Within DFT (r2SCAN), Ir2OsO6 (iridium osmium oxide) (P42/mnm) (plane: (0 0 1), along: 1 0 0) is found to have a (001)[100] ideal shear strength of 41.0 GPa and a γ at τ_max of 35 %.
Within DFT (r2SCAN), Ru2IrO6 (ruthenium iridium oxide) (P42/mnm) (plane: (0 0 1), along: 1 0 0) is found to have a (001)[100] ideal shear strength of 36.5 GPa and a γ at τ_max of 35 %.
HfTi8PbSi2C6 (P-3m1) (plane: (0 0 1), along: 1 0 0) was studied in DFT (r2SCAN), where its (001)[100] ideal shear strength equals 2.0 GPa and its γ at τ_max equals 2 %.
Within DFT (r2SCAN), Zr3Cd2B4 (zirconium cadmium boride) (R-3m) (plane: (0 0 1), along: 1 0 0) is found to have a (001)[100] ideal shear strength of 2.4 GPa and a γ at τ_max of 5 %.
Within DFT (r2SCAN), Zr2AgB3 (zirconium silver boride) (R-3m) (plane: (0 0 1), along: 1 0 0) is found to have a (001)[100] ideal shear strength of 1.7 GPa and a γ at τ_max of 4 %.
Ti9PbSi2C6 (P-3m1) (plane: (0 0 1), along: 1 0 0) was studied in DFT (r2SCAN), where its (001)[100] ideal shear strength equals 1.8 GPa and its γ at τ_max equals 2 %.
Within DFT (r2SCAN), NiAl2O4 (I-42d) (plane: (0 0 1), along: 1 0 0) is found to have a (001)[100] ideal shear strength of 27.7 GPa and a γ at τ_max of 22 %.
Within DFT (r2SCAN), Mo2O3 (molybdenum oxide) (R-3c) (plane: (0 0 1), along: 1 0 0) is found to have a (001)[100] ideal shear strength of 32.6 GPa and a γ at τ_max of 18 %.
Within DFT (r2SCAN), NiTa2O6 (nickel tantalum oxide) (P42/mnm) (plane: (0 0 1), along: 1 0 0) is found to have a (001)[100] ideal shear strength of 19.6 GPa and a γ at τ_max of 35 %.
Ni2B (nickel boride) (I4/mcm) (plane: (0 0 1), along: 1 0 0) was studied in DFT (r2SCAN), where its (001)[100] ideal shear strength equals 18.8 GPa and its γ at τ_max equals 30 %.